Computed values

Al(CH3)3 adsorbed on Cu(111) was studied in optB88-vdW//rev-vdW-DF2 (remark: the same calculation in rev-vdW-DF2 missed its lab check on binding energies), where its ΔG of adsorption at 200 °C and a pressure of 10 Pa, harmonic adsorbate model equals 0.37 eV, its ΔG of adsorption at 300 °C and a pressure of 10 Pa, harmonic adsorbate model equals 0.61 eV and its ΔG of adsorption at 400 °C and a pressure of 10 Pa, harmonic adsorbate model equals 0.86 eV.

RuO4 adsorbed on Ru(10-15) was studied in r²SCAN+rVV10//rev-vdW-DF2 (remark: the same calculation in rev-vdW-DF2 missed its lab check on binding energies), where its ΔG of adsorption at 200 °C and a pressure of 10 Pa, harmonic adsorbate model equals -6.05 eV, its ΔG of adsorption at 300 °C and a pressure of 10 Pa, harmonic adsorbate model equals -5.78 eV and its ΔG of adsorption at 400 °C and a pressure of 10 Pa, harmonic adsorbate model equals -5.51 eV.

Within rev-vdW-DF2, Al(CH3CH(CH2)CH3)F2 on the Al-terminated Al3Ti(110) surface (remark: this method missed its lab check on binding energies) is found to have a ΔG of adsorption at 200 °C and a pressure of 10 Pa, harmonic adsorbate model of -0.61 eV, a ΔG of adsorption at 300 °C and a pressure of 10 Pa, harmonic adsorbate model of -0.32 eV and a ΔG of adsorption at 400 °C and a pressure of 10 Pa, harmonic adsorbate model of -0.04 eV.

adsorbed atomic Cl on Si-terminated IrSi(011) (cell with b < a < c) was studied in r²SCAN+rVV10//rev-vdW-DF2 (remark: the same calculation in rev-vdW-DF2 missed its lab check on binding energies), where its ΔG of adsorption at 200 °C and a pressure of 10 Pa, harmonic adsorbate model equals -2.82 eV, its ΔG of adsorption at 300 °C and a pressure of 10 Pa, harmonic adsorbate model equals -2.62 eV and its ΔG of adsorption at 400 °C and a pressure of 10 Pa, harmonic adsorbate model equals -2.41 eV.

Within RPBE//rev-vdW-DF2, CH3I adsorbed on Rh(111) (remark: the same calculation in rev-vdW-DF2 missed its lab check on binding energies) is found to have a ΔG of adsorption at 200 °C and a pressure of 10 Pa, harmonic adsorbate model of 0.79 eV, a ΔG of adsorption at 300 °C and a pressure of 10 Pa, harmonic adsorbate model of 1.01 eV and a ΔG of adsorption at 400 °C and a pressure of 10 Pa, harmonic adsorbate model of 1.22 eV.

HI adsorbed on Si-terminated HfSi(210) (axes b < c < a) was studied in rev-vdW-DF2 (remark: this method missed its lab check on binding energies), where its ΔG of adsorption at 200 °C and a pressure of 10 Pa, harmonic adsorbate model equals 0.35 eV, its ΔG of adsorption at 300 °C and a pressure of 10 Pa, harmonic adsorbate model equals 0.57 eV and its ΔG of adsorption at 400 °C and a pressure of 10 Pa, harmonic adsorbate model equals 0.78 eV.

SiH2I2(ads) on TaSi2(10-12) with Si termination was studied in optB88-vdW//rev-vdW-DF2 (remark: the same calculation in rev-vdW-DF2 missed its lab check on binding energies; some starts fell apart, so it may be short-lived), where its ΔG of adsorption at 200 °C and a pressure of 10 Pa, harmonic adsorbate model equals 0.15 eV, its ΔG of adsorption at 300 °C and a pressure of 10 Pa, harmonic adsorbate model equals 0.40 eV and its ΔG of adsorption at 400 °C and a pressure of 10 Pa, harmonic adsorbate model equals 0.66 eV.

Within rev-vdW-DF2, MoF6(ads) on Mo5Si3(110) with Si termination (remark: this method missed its lab check on binding energies) is found to have a ΔG of adsorption at 200 °C and a pressure of 10 Pa, harmonic adsorbate model of -0.39 eV, a ΔG of adsorption at 300 °C and a pressure of 10 Pa, harmonic adsorbate model of -0.17 eV and a ΔG of adsorption at 400 °C and a pressure of 10 Pa, harmonic adsorbate model of 0.06 eV.

CH3C(CH3)NH adsorbed on Si-terminated Mo3Si(110) was studied in optB88-vdW//rev-vdW-DF2 (remark: the same calculation in rev-vdW-DF2 missed its lab check on binding energies), where its ΔG of adsorption at 200 °C and a pressure of 10 Pa, harmonic adsorbate model equals 0.06 eV, its ΔG of adsorption at 300 °C and a pressure of 10 Pa, harmonic adsorbate model equals 0.35 eV and its ΔG of adsorption at 400 °C and a pressure of 10 Pa, harmonic adsorbate model equals 0.64 eV.

Al(CH3)2Cp adsorbed on Al/Ni-terminated NiAl(110) was studied in rev-vdW-DF2 (remark: this method missed its lab check on binding energies), where its ΔG of adsorption at 200 °C and a pressure of 10 Pa, harmonic adsorbate model equals 0.20 eV, its ΔG of adsorption at 300 °C and a pressure of 10 Pa, harmonic adsorbate model equals 0.50 eV and its ΔG of adsorption at 400 °C and a pressure of 10 Pa, harmonic adsorbate model equals 0.81 eV.

Within r²SCAN+rVV10//rev-vdW-DF2, adsorbed C2H4 on the Al-terminated γ-TiAl(110) surface (remark: the same calculation in rev-vdW-DF2 missed its lab check on binding energies; the slab's lower magnetic state isn't used) is found to have a ΔG of adsorption at 200 °C and a pressure of 10 Pa, harmonic adsorbate model of 0.80 eV, a ΔG of adsorption at 300 °C and a pressure of 10 Pa, harmonic adsorbate model of 1.06 eV and a ΔG of adsorption at 400 °C and a pressure of 10 Pa, harmonic adsorbate model of 1.31 eV.

Within r²SCAN+rVV10//rev-vdW-DF2, CO2/NiSi(111) with mixed Ni/Si termination (remark: the same calculation in rev-vdW-DF2 missed its lab check on binding energies) is found to have a ΔG of adsorption at 200 °C and a pressure of 10 Pa, harmonic adsorbate model of 0.09 eV, a ΔG of adsorption at 300 °C and a pressure of 10 Pa, harmonic adsorbate model of 0.33 eV and a ΔG of adsorption at 400 °C and a pressure of 10 Pa, harmonic adsorbate model of 0.57 eV.

Within rev-vdW-DF2, atomic F adsorbed on Ni-terminated δ-Ni2Si(100) (axes b < a < c) (remark: this method missed its lab check on binding energies) is found to have a ΔG of adsorption at 200 °C and a pressure of 10 Pa, harmonic adsorbate model of -3.72 eV, a ΔG of adsorption at 300 °C and a pressure of 10 Pa, harmonic adsorbate model of -3.51 eV and a ΔG of adsorption at 400 °C and a pressure of 10 Pa, harmonic adsorbate model of -3.31 eV.

Within RPBE//rev-vdW-DF2, SiH3N(CH3)2 adsorbed on the Mo(111) surface (remark: the same calculation in rev-vdW-DF2 missed its lab check on binding energies; some starts fell apart, so it may be short-lived) is found to have a ΔG of adsorption at 200 °C and a pressure of 10 Pa, harmonic adsorbate model of 0.15 eV, a ΔG of adsorption at 300 °C and a pressure of 10 Pa, harmonic adsorbate model of 0.43 eV and a ΔG of adsorption at 400 °C and a pressure of 10 Pa, harmonic adsorbate model of 0.71 eV.

Within r²SCAN+rVV10//rev-vdW-DF2, a SiHCl3 surface species on C54-TiSi2(131) with Si and Ti in the outermost layer (axis lengths a < b < c) (remark: the same calculation in rev-vdW-DF2 missed its lab check on binding energies) is found to have a ΔG of adsorption at 200 °C and a pressure of 10 Pa, harmonic adsorbate model of 0.23 eV, a ΔG of adsorption at 300 °C and a pressure of 10 Pa, harmonic adsorbate model of 0.47 eV and a ΔG of adsorption at 400 °C and a pressure of 10 Pa, harmonic adsorbate model of 0.71 eV.

SiI3CH2CHCH2 adsorbed on Si-terminated PtSi(011) (axes b < a < c) was studied in r²SCAN+rVV10//rev-vdW-DF2 (remark: the same calculation in rev-vdW-DF2 missed its lab check on binding energies), where its ΔG of adsorption at 200 °C and a pressure of 10 Pa, harmonic adsorbate model equals -0.77 eV, its ΔG of adsorption at 300 °C and a pressure of 10 Pa, harmonic adsorbate model equals -0.44 eV and its ΔG of adsorption at 400 °C and a pressure of 10 Pa, harmonic adsorbate model equals -0.11 eV.

WO2F2/t-WSi2(112) (Si-terminated) was studied in rev-vdW-DF2 (remark: this method missed its lab check on binding energies), where its ΔG of adsorption at 200 °C and a pressure of 10 Pa, harmonic adsorbate model equals -1.57 eV, its ΔG of adsorption at 300 °C and a pressure of 10 Pa, harmonic adsorbate model equals -1.29 eV and its ΔG of adsorption at 400 °C and a pressure of 10 Pa, harmonic adsorbate model equals -1.00 eV.

AlH2Cl adsorbed on the W(110) surface was studied in rev-vdW-DF2 (remark: this method missed its lab check on binding energies; some starts fell apart, so it may be short-lived), where its ΔG of adsorption at 200 °C and a pressure of 10 Pa, harmonic adsorbate model equals -2.12 eV, its ΔG of adsorption at 300 °C and a pressure of 10 Pa, harmonic adsorbate model equals -1.87 eV and its ΔG of adsorption at 400 °C and a pressure of 10 Pa, harmonic adsorbate model equals -1.62 eV.

Within r²SCAN+rVV10//rev-vdW-DF2, atomic Br adsorbed on Si-terminated hexagonal MoSi2(10-11) (remark: the same calculation in rev-vdW-DF2 missed its lab check on binding energies; the surface itself rearranges) is found to have a ΔG of adsorption at 200 °C and a pressure of 10 Pa, harmonic adsorbate model of -2.27 eV, a ΔG of adsorption at 300 °C and a pressure of 10 Pa, harmonic adsorbate model of -2.06 eV and a ΔG of adsorption at 400 °C and a pressure of 10 Pa, harmonic adsorbate model of -1.85 eV.

N2(ads) on CoSi2(111) with Si termination was studied in r²SCAN+rVV10//rev-vdW-DF2 (remark: the same calculation in rev-vdW-DF2 missed its lab check on binding energies), where its ΔG of adsorption at 200 °C and a pressure of 10 Pa, harmonic adsorbate model equals 0.76 eV, its ΔG of adsorption at 300 °C and a pressure of 10 Pa, harmonic adsorbate model equals 0.93 eV and its ΔG of adsorption at 400 °C and a pressure of 10 Pa, harmonic adsorbate model equals 1.10 eV.

Within rev-vdW-DF2, SiO/Al3Sc(111) with mixed Al/Sc termination (remark: this method missed its lab check on binding energies) is found to have a ΔG of adsorption at 200 °C and a pressure of 10 Pa, harmonic adsorbate model of -1.41 eV, a ΔG of adsorption at 300 °C and a pressure of 10 Pa, harmonic adsorbate model of -1.17 eV and a ΔG of adsorption at 400 °C and a pressure of 10 Pa, harmonic adsorbate model of -0.93 eV.

TiF3/TiN(100) with mixed N/Ti termination was studied in r²SCAN+rVV10//rev-vdW-DF2 (remark: the same calculation in rev-vdW-DF2 missed its lab check on binding energies), where its ΔG of adsorption at 200 °C and a pressure of 10 Pa, harmonic adsorbate model equals -1.53 eV, its ΔG of adsorption at 300 °C and a pressure of 10 Pa, harmonic adsorbate model equals -1.25 eV and its ΔG of adsorption at 400 °C and a pressure of 10 Pa, harmonic adsorbate model equals -0.97 eV.

Within RPBE//rev-vdW-DF2, PH3/IrAl(110) with mixed Al/Ir termination (remark: the same calculation in rev-vdW-DF2 missed its lab check on binding energies) is found to have a ΔG of adsorption at 200 °C and a pressure of 10 Pa, harmonic adsorbate model of -0.10 eV, a ΔG of adsorption at 300 °C and a pressure of 10 Pa, harmonic adsorbate model of 0.13 eV and a ΔG of adsorption at 400 °C and a pressure of 10 Pa, harmonic adsorbate model of 0.36 eV.

Within optB88-vdW//rev-vdW-DF2, CH2CHCHCO adsorbed on the Ir(211) surface (remark: the same calculation in rev-vdW-DF2 missed its lab check on binding energies) is found to have a ΔG of adsorption at 200 °C and a pressure of 10 Pa, harmonic adsorbate model of -2.01 eV, a ΔG of adsorption at 300 °C and a pressure of 10 Pa, harmonic adsorbate model of -1.72 eV and a ΔG of adsorption at 400 °C and a pressure of 10 Pa, harmonic adsorbate model of -1.43 eV.